Q: What does vdW-DF-cx give for LiYCl₄ (lithium yttrium chloride) (C2/m) (uniaxial strain ε = +2% along [010])?
A: The volume is 24.4 Å³ per atom.

Q: What does LDA give for CsCdBi (P4/nmm)?
A: The volume is 35.4 Å³ per atom.

Task: estimate the r2SCAN result for B2AsSb (R3m) (+3% uniaxial strain along [1-100], other dimensions held).
Answer: total energy per atom referenced to zero strain 11.18 meV atom⁻¹ and axial stress under uniaxial loading (tensile positive) 7.327 GPa

Task: estimate the r2SCAN result for MgGa₃ intermetallic (Pm-3m).
Answer: volume 17.6 Å³ per atom

Task: estimate the PBEsol+D3(BJ)+SOC result for In₂Al₂PSb₃ (Pmm2).
Answer: volume 28.3 Å³ per atom

Q: What does HSE06 give for PbHg4Se5 (Imm2) (on the lattice of PbHg4S5)?
A: The mean distance to the closest neighbouring atom is 2.583 Å and the ⟨d⟩ from the Se site to its 4 NNs is 2.660 Å.

Task: estimate the r2SCAN result for Sr₂In₂O₅ (strontium indium oxide) (C2/m).
Answer: lattice constant a 11.62 Å, cell length b 4.124 Å, c-axis length 6.694 Å, D_calc 6.043 g/cm3, mean distance to the closest neighbouring atom 2.223 Å and conventional unit cell angle β 123.8 deg

Task: estimate the PBEsol result for Cu₂Al₅ intermetallic (C2/m).
Answer: resistivity ρ at 300 K 5.4 μΩ-cm

Task: estimate the r2SCAN+SOC result for Sn4PbGeSi2 (Cm).
Answer: computed band gap 0.00 eV

Task: estimate the LDA result for WMoRu₂ intermetallic (P4/mmm).
Answer: DOS near EF (about ±0.2 eV) 0.995 states/eV per atom and Fermi-surface average of vF 5.376 10⁵ m/s

Task: estimate the r2SCAN+SOC result for TiNbSnC (titanium niobium tin carbide) (P6₃mc) (cell parameters taken from TiNbGaC).
Answer: DOS near EF (about ±0.2 eV) 0.458 states/eV per atom

Task: estimate the HSEsol result for GdPt₅Al₂ intermetallic (I4/mmm).
Answer: volume 15.5 Å³ per atom

Task: estimate the r2SCAN+SOC result for MgCd2Hg2Se5 (Imm2).
Answer: computed band gap 0.46 eV

Q: What does PBEsol give for BaPdSnSi₂ (barium palladium tin silicide) (I4mm)?
A: The lowest optical-branch frequency at the BZ center (negative for an imaginary mode) is 85.49 cm^-1, the phonon-limited in-plane resistivity ρab at room temperature is 15.23 μΩ-cm, the c-axis resistivity due to electron-phonon scattering at room temperature is 31.89 μΩ-cm, the dimensionless electron–phonon coupling λel-ph is 0.418 and the electron mean free path at room temperature is 8.966 nm.

Q: What does PET-MAD-S 1.6+D3(BJ) (machine-learned potential) give for Ga₆N₅P (P31m)?
A: The lowest optical-branch frequency at the BZ center (negative for an imaginary mode) is 124.6 cm^-1, the average lattice thermal conductivity at room temperature is 74.06 W/(m K), the lattice contribution to the thermal conductivity normal to the c axis at room temperature is 71.15 W/(m K), the lattice contribution to the c-axis thermal conductivity at room temperature is 79.86 W/(m K) and the average κL at room temperature (isotopically pure) is 81.06 W/(m K).

Q: What does G0W0+BSE give for ZnSnF₆ (zinc tin fluoride) (P312)?
A: The binding energy of the lowest Q = 0 exciton is 1.240 eV and the BSE refractive index at 589 nm is 1.532.

Task: estimate the Tersoff (force field) result for Si₅C (P3m1) (-0.8% (0001) biaxial strain).
Answer: lowest optical-branch frequency at the BZ center (negative for an imaginary mode) 125.4 cm^-1

Q: What does r2SCAN give for TiPdNiAl intermetallic (F-43m)?
A: The E_form is -0.67 eV per atom.

Q: What does HISS give for Rh3AsP (I212121) (+0.8% biaxial strain in the (100) plane)?
A: The volume is 14.2 Å³ per atom.

Task: estimate the PET-OMat-S (machine-learned potential) result for Zr₃NbPd₄Ga₄ intermetallic (Cm).
Answer: volume 17.0 Å³ per atom

Q: What does HSE12s give for Ti₄NiGaC₂ (titanium nickel gallium carbide) (P-6m2)?
A: The computed band gap is 0.00 eV.

Q: What does PBEsol give for Ba₂ZnWS₆ (barium zinc tungsten sulfide) (Fm-3m)?
A: The E_form is -1.10 eV per atom.

Q: What does r2SCAN give for tetragonal SiS2 (I-42d) (+1.12% shear strain between [110] and [001])?
A: The total energy per atom referenced to zero strain is 0.317 meV atom⁻¹ and the shear stress τ is 0.406 GPa.

Task: estimate the HSE06 result for In₂Al₂N₃As (Cmm2) (at a pressure of 4.5 GPa).
Answer: volume 14.9 Å³ per atom